Computed values

1. wurtzite gallium(III) nitride in P6<sub>3</sub>mc, hexagonal, complex of a Fe substitutional on Ga and the F interstitial, spin-polarized, total moment 4 μB at charge state 0 and 5 μB at charge state -1: HISS (remark: the same atoms are lower as another defect; such values missed their lab check) emission width at 0 K (electron capture at charge 0) 0.53 eV
2. V2AlC in P63/mmc, MAX-phase structure, in tension along [0001], other stresses relaxed: DFT (r2SCAN) (remark: not checked against measurements) engineering tensile strain at the peak stress 20 %
3. α-cristobalite SiO<sub>2</sub>(101) surface with 4.9 single silanol groups per nm², band of the antisymmetric Si-O stretch of O bonded to C and Si (mixed with the O-C stretch of CH3 bonded to O; one mode per cell) at the reacting site after the step O-H* + SiPh(OMe)3 → O-SiPh(OMe)2* + MeOH, cell area 1.6 nm²: r²SCAN+rVV10 (remark: such values missed their lab check in r2SCAN+rVV10; the product may have lower forms) harmonic wavenumber 807 cm-1
4. hexagonal La2O3 in P-3m1, interstitial H next to interstitial H, charge 0, C2h symmetry, local vibrational mode: the 2nd highest of 4, mainly a rattling of the whole H2 molecule: DFT (r2SCAN) isotope shift of the harmonic wavenumber (D in place of H at both of the defect's H) -217.3 cm-1, harmonic H/D wavenumber ratio (D in place of H at both of the defect's H) 1.368
5. titanium mononitride (TiN) in Fm-3m, cubic, Sb diffusion by exchange with a vacancy, N sublattice, paired with V_N, rich limits at the elemental references or the onset of spontaneous vacancy formation, other compounds not considered: optB86b-vdW on r²SCAN geometries (remark: the same calculation in r2SCAN missed its lab check; diffusion in real samples may be far faster) activation energy of diffusion with equilibrium vacancies (Ti-rich) 2.82 eV, activation energy of diffusion with equilibrium vacancies (N-rich) 5.33 eV
6. clean Mo(110), C atom (bonded to H and 2 C, and to 2 Mo of the surface) of intact adsorbed Mo(C6H6)2, at a coverage of 0.89/nm²: r²SCAN ΔSCF on r²SCAN+rVV10 geometries (remark: not checked against measurements; partly dissociated, with a bond stretched by over 18%) core-level C 1s binding-energy shift (relative to C bonded to H, 2 C and Mo in gaseous Mo(C6H6)2, after adding the adsorbate-free surface's work function) -0.81 eV, initial-state part of the C 1s shift (relative to C bonded to H, 2 C and Mo in gaseous Mo(C6H6)2, after adding the adsorbate-free surface's work function) 1.70 eV, final-state (screening) part of the C 1s shift (relative to C bonded to H, 2 C and Mo in gaseous Mo(C6H6)2, after adding the adsorbate-free surface's work function) -2.51 eV
7. hafnium disilicide (HfSi<sub>2</sub>) in Cmcm, orthorhombic, freestanding 1.09-nm-thick (001)-oriented thin film, 6-atomic-layer-thick film: RPBE on rescaled r²SCAN geometries (remark: not checked against measurements) excess energy over the bulk crystal (0 K) 0.246 eV/atom, excess energy per nominal surface area (0 K) 1.30 J/m²
8. wurtzite AlN in P63mc, Mg on Al's site next to O on N's site, charge +1, spin 1/2, about Cs symmetry, nucleus: Al with 4 N at 1.89 Å, 2.89 Å from the atom with the most spin: r²SCAN on HSE06 geometries (remark: rough, as it's sensitive to the k-mesh; the isotropic part lacks core polarization) isotropic ²⁷Al hyperfine coupling a 4.62 MHz, axial ²⁷Al hyperfine coupling b (A∥ = a + 2b) 0.35 MHz
9. amorphous In-Ga-Zn oxide (In:Ga:Zn = 3:2:1), O atom (bonded to 3 In and 1 Zn at 1.96 to 2.22 Å), defect-free, quenched sample 5: LAK on r²SCAN geometries (remark: such values missed their lab check; a learned potential made the glass) quadrupole coupling C_Q of ¹⁷O 1.69 MHz
10. the aqueous cleavage of the Si-O bond of Si(GeH3)3-OH (a cluster model of SiGe) by HF, 3 further explicit waters, etchant at 1 mol/L, associative path: ωB97M-V/SMD//B3LYP-D4 (remark: this method missed its lab check) gas-phase electronic part of the Gibbs energy barrier at 25 °C 51.9 kJ/mol, continuum solvation part of the Gibbs energy barrier at 25 °C -46.4 kJ/mol, zero-point part of the Gibbs energy barrier at 25 °C 2.3 kJ/mol, thermal enthalpy part of the Gibbs energy barrier at 25 °C -2.2 kJ/mol, entropic (-TΔS) part of the Gibbs energy barrier at 25 °C 56.4 kJ/mol
11. SiF3CH3 adsorbed on Co/Si-terminated CoSi2(110): optB88-vdW//rev-vdW-DF2 (remark: the same calculation in rev-vdW-DF2 missed its lab check) adsorption energy (negative if bound) -0.39 eV, formation energy (against CH4(g), SiH4(g), HF(g) and H2(g)) -4.41 eV
12. interstitial H in the Si<sub>3</sub>N<sub>4</sub>/Si(111) interface region, 0.1 Å from interface 2 in a-Si<sub>3</sub>N<sub>4</sub>, bonded to 1 N for q = +1 and to 1 Si for q = -1: hybrid DFT (HSE06) (remark: one site in one model; this method missed its lab check) effective correlation energy U (charge 0) 0.05 eV
13. amorphous Ga-Zn oxide (Ga:Zn = 5:1), O atom (bonded to 3 Ga; 3.81 Å from the defect) at an O vacancy holding one H (charge -1; as H on metal; the missing O was bonded to 3 Ga; nearest metals Ga at 1.6 Å, Ga at 2.1 Å, Ga at 2.2 Å, Zn at 3.2 Å and Ga at 3.6 Å): LAK on r²SCAN geometries (remark: such values missed their lab check; a learned potential made the glass; metals trap two of the electrons) quadrupole coupling C_Q of ¹⁷O 5.50 MHz
14. rearranged form of bare monoclinic HfO2(001), then modified (O replaced by 2 F: 11.4 per nm²), recoil ejection of HfF from the surface, kick along the outward normal to the group HfF as a whole with ligands that it shared with its neighbours, which has 2 Hf-O, 4 Hf-F and 1 F-Hf bonds to the surface and whose Hf lies 1.22 Å below the highest atom, 1.06 nm² cell at 0 K, one trajectory after a recoil of 20.23 eV, the departing fragment being the kicked atoms with any ligands that hung on them, less any that have broken away: r²SCAN molecular dynamics (remark: may be off, as the trajectory didn't conserve energy well) force pulling the departing fragment back (at 131.63 fs) 0.04 eV/Å, force pulling the departing fragment back (at 159.53 fs) 2.83 eV/Å, force pulling the departing fragment back (at 192.32 fs) 0.90 eV/Å, force pulling the departing fragment back (at 231.48 fs) -1.87 eV/Å, force pulling the departing fragment back (at 271.25 fs) 0.47 eV/Å, force pulling the departing fragment back (at 310.25 fs) 1.05 eV/Å
15. the aqueous reaction Si(NH2)(SiH3)2(NHSiH3) + H3PO4 → SiH3(NH2) + Si(NH2)(SiH3)2(OP(O)(OH)2), undissociated molecules at 1 mol/L in pure water, no explicit solvent: LC-ωPBE-D3(BJ)/SMD//B3LYP-D4 (remark: checked against only a few measurements) Gibbs energy of reaction at 25 °C -45.6 kJ/mol
16. boron nitride (BN), N knock-on, hexagonal BN structure, atom with 3 B neighbours, 192 atoms at 0 K, lattice from r2SCAN+rVV10, recoil direction [1 -0.55 -0.45 -0.43] (45° from a bond), passing 0.6 Å from the N atom 5.0 Å along the path, one run with a 24.8 eV recoil: HSE06 on r²SCAN geometries (remark: not checked against measurements) potential energy over the perfect crystal's (at the trajectory's highest frame) 19.31 eV
17. dissociation of adsorbed Si<sub>2</sub>H<sub>6</sub> into SiH<sub>3</sub>SiH<sub>2</sub>* and H* on Si-terminated MoSi<sub>2</sub>(112) (tetragonal phase) bearing 9.7 CO per nm², surface cell area 1.24 nm²: optB88-vdW//rev-vdW-DF2 (remark: the same calculation in rev-vdW-DF2 missed its lab check on clean surfaces' barriers; the layer has a lower arrangement that the search missed; the surface itself rearranges; the layer rearranges into a higher form than its reference, and a lower one may exist; may include a further rebuilding of the surface; a lower path may have been missed; any barrier to entering the layer is left out; the top lies below the separated reactants or products) energy of the transition state relative to the gas-phase reactant -0.14 eV
18. In dangling bond (backed by two As and two O) with added H near the interface of Al2O3 on In-terminated InAs(001), 1.0 Å into InAs from interface 1 (cation-terminated top (001) face of InAs, in contact with Al<sub>2</sub>O<sub>3</sub>): hybrid DFT (HSE06) (remark: one site in one model; a lower structure may be missing; a form with H as a separate proton is probably lower; not checked against measurements) binding energy (positive if bound) relative to interstitial H 7.0 Å into the InAs (Fermi level at the VBM of InAs) -1.4 eV, binding energy (positive if bound) relative to interstitial H 7.0 Å into the InAs (Fermi level at mid-gap of InAs) -1.16 eV
19. SiH<sub>3</sub>SiHSiH<sub>3</sub> adsorption on NiSi(111) terminated by both Ni and Si, bearing 1.9 preadsorbed ethylcyclopentadienyl ligands per nm², surface cell area 1.54 nm²: r²SCAN+rVV10//rev-vdW-DF2 (remark: the same calculation in rev-vdW-DF2 missed its lab check on clean surfaces; the clean surface's cell may differ in width) change in adsorption energy from the clean surface (positive if weaker) 0.03 eV
20. surface-fluorinated monoclinic ZrO<sub>2</sub>(-111) (F coverage: 18.0 atoms/nm²), reaction Zr(Me2amd)2* + F* + H(Me2amd)(g) → Zr(Me2amd)3* + HF(g) (Me2amd = N,N'-dimethylacetamidinate) at a top Zr atom (originally bonded to 6 F; already out on the surface, 6.4 Å from its lattice site), for a reconstructed variant of the surface, lateral cell area 1.33 nm²: rev-vdW-DF2//r²SCAN+rVV10 (remark: not checked against measurements; includes a rearrangement of the surface; the surface has many rebuilt forms, and lower ones may exist; the surface is metastable, as it has a lower form) reaction energy of the ligand's uptake 0.59 eV
21. amorphous indium zinc oxide with an atomic In:Zn ratio of 5:1, O atom (bonded to 4 In; 2.76 Å from the defect) at interstitial H (charge -1; as H on metal; nearest metals Zn at 1.7 Å, In at 1.9 Å, In at 2.3 Å, In at 3.1 Å and In at 3.4 Å): HSE06 on r²SCAN geometries (remark: such values missed their lab check; a learned potential made the glass; usually not the lowest form at this charge) quadrupole coupling C_Q of ¹⁷O -1.17 MHz
22. Ir(111)-(2×2)-O (θ = 1/4, fcc sites), surface Ir atom (bonded to H and 9 Ir; 1.2 Å below the adsorbate-free surface's top heavy atom) beside intact adsorbed SiH3(NEt2), at a coverage of 0.98/nm²: PBEsol ΔSCF on r²SCAN+rVV10 geometries (remark: its lab check passed, but had no case like this; at best metastable, as a reacted form is lower) core-level Ir 4f7/2 binding energy (from the Fermi level, calibrated to one measured line) 60.33 eV, core-level Ir 4f7/2 binding-energy shift (relative to the substrate's own line) -0.47 eV
23. thermal ALD of Ni on Ni(111) from Ni(dmap)2, then CH3CH2I, then H2, doses: 10 Pa for 2 s then 100 Pa for 10 s then 100 Pa for 10 s, with 5 s purges, dmap: 1-dimethylamino-2-propoxide: a mean-field microkinetic model on r²SCAN+rVV10//rev-vdW-DF2 (worse than guessing on published processes) (remark: this model missed its lab check; the model has no sink for the precursor's carbon, so any that stays limits growth) lowest temperature of the ALD window (scanned from 50 to 400 °C) 200 °C
24. amorphous 10:1:1 indium-gallium-zinc oxide, Ga atom (bonded to 5 O; 3.65 Å from the defect) at interstitial H (charge -1; as H on metal; nearest metals In at 1.7 Å, In at 2.0 Å, In at 3.1 Å, In at 3.5 Å and Ga at 3.7 Å): DFT (r2SCAN) (remark: not checked against measurements; a learned potential made the glass; usually not the lowest form at this charge; without the cell's charged background, about 0.2 eV higher per unit of positive charge; with the core hole its sign may differ) initial-state Ga 1s binding-energy shift (relative to its element's mean in the defect-free film) -0.06 eV, initial-state Ga 1s binding-energy shift (relative to the same atom without the defect) -0.10 eV
25. gallium(III) arsenide (GaAs) in F-43m, cubic, Sn_Ga at the Ga core of the Lomer edge dislocation, Burgers vector 1/2⟨110⟩, line along ⟨110⟩, glide plane (001), core structure: 5/7 ring, one defect per 16.0 Å of line: DFT (r2SCAN) (remark: the crystal between the cell's cores is strongly sheared) distance from Sn to its nearest atom (at the core, charge +1) 2.57 Å, Löwdin charge of Sn (at the core, charge +1) 0.40 e, distance of its best site from the core's centre (charge +1) 2.0 Å, excess Voronoi volume of its best site in the clean core (charge +1) 1.9 %
26. iron platinum (FePt) in P4/mmm, tetragonal, (001)-oriented surface, L1₀, 18.6 Å slab, relaxed 1×1 cell, cleaved between planes 1.86 Å apart into Fe- and Pt-terminated faces, top Pt atom of the Pt-terminated face: DFT (PBEsol) outward displacement from the bulk site -0.10 Å, lateral displacement from the bulk site 0.00 Å, Bader charge -0.39 e, shortest Pt-Fe distance 2.584 Å, atomic magnetic moment 0.34 μB
27. freestanding ZrO<sub>2</sub> membrane with (110) faces and 2 cation layers, derived from the tetragonal P42/nmc polymorph, indices referred to a 3.6 × 3.6 × 5.2 Å cell, in-plane lattice parameters optimized, as-cut areas used, clean surfaces: PBEsol on r²SCAN+rVV10 geometries (remark: not checked against measurements; the film left that phase as it relaxed, and what it became depends on the search) excess energy per surface area (mean of both faces, relative to the crystal) 0.672 J/m², energy relative to the bulk monoclinic (P21/c) phase 633.4 meV per cation, magnitude of the difference between its faces' vacuum levels 0.00 eV
28. 4H-SiC in P63mc, Mg on Si's site next to P on C's site, 4H polytype, charge +2, spin 3/2, on the quasi-cubic site of C and the quasi-cubic site of Si, about C3v symmetry, nucleus: C with 3 Si at 1.85 to 1.89 Å and 1 Mg at 2.09 Å, with the most spin, mean of 3 alike: DD-PBE0 on HSE06 geometries isotropic ¹³C hyperfine coupling a 14.2 MHz, axial ¹³C hyperfine coupling b (A∥ = a + 2b) 15.9 MHz, net spin on the atom (in its Voronoi cell) 0.512 electrons
29. β-trisilicon tetranitride, complex of a Mg substitutional on Si and a Si-on-N antisite defect, at the N site with 3 Si neighbors (average distance 1.74 Å), spin moment 1 μB in the -2 charge state and 0 μB in the -3 charge state: hybrid DFT (HSE06) (remark: the pair isn't bound at some charges) mass-weighted displacement ΔQ between the charge states (-2/-3) 2.49 amu^½ Å, largest displacement of an atom between the charge states (-2/-3) 0.25 Å
30. amorphous BN (sp²-bonded) containing one interstitial Sb atom, energetically preferred site of each cell, arithmetic mean over cells: PBEsol on r²SCAN geometries (remark: not checked against measurements; the glass is a bond-switching model; the guest binds to a flaw of the glass in some cells; an electronic state is unsure) transition level above valence band (0/-1) 1.18 eV
31. Si(111), with one H on each top Si atom, recoil ejection of H from the surface, kick 25° from the outward normal at a random open azimuth to the H atom, which has 1 H-Si bond to the surface and is outermost, 1.15 nm² cell at 0 K, one trajectory after a recoil of 3.886 eV: r²SCAN molecular dynamics gain in potential energy (at 2.46 fs) 1.29 eV, gain in potential energy (at 5.24 fs) 2.58 eV, gain in potential energy (at 10.72 fs) 3.24 eV, gain in potential energy (at 18.07 fs) 3.45 eV, gain in potential energy (at 27.63 fs) 3.52 eV
32. •Ge≡Ge3 defect near the Al<sub>2</sub>O<sub>3</sub>/Ge(001) interface, 0.7 Å into the Ge from interface 1, the upper (001) face of Ge against Al2O3, total charge 0, reaction: Ge-H + H2O → Ge-OH + H2: RPBE (remark: one path at one site in one model; an end point may not be fully relaxed; more than one step, with one saddle converged; the path dips below its start; not checked against measurements) forward barrier 1.10 eV